{"compound": "MgScNi₄", "space_group": "F-43m", "system": "neutral Ni monovacancy, pure-element reservoirs, 24-atom supercell", "method": "DFT-PBEsol", "E_form [eV]": 1.98}
{"compound": "Pt₃SnSeS₇", "space_group": "Cm", "system": "neutral interstitial F atom, pure-element reservoirs, 24-atom supercell", "method": "rVV10", "remark": "doubtful: it relaxed to a cell whose proportions differ from the given one's by over 8%", "E_form [eV]": -0.78}
{"compound": "Ge₈SSe₃Te₄", "space_group": "Pm", "system": "neutral Te monovacancy (site 1 of 4), pure-element reservoirs, 32-atom supercell", "method": "DFT (LDA)", "remark": "doubtful: it includes the strain energy of another functional's geometry", "E_form [eV]": 2.11}
{"compound": "Cd₂Hg₂STe₃", "space_group": "Pmm2", "system": "neutral Hg-on-Cd antisite (next to 2 S and 2 Te), pure-element reservoirs, 32-atom supercell", "method": "MACE-MPA-0 (machine-learned potential)", "E_form [eV]": 0.76}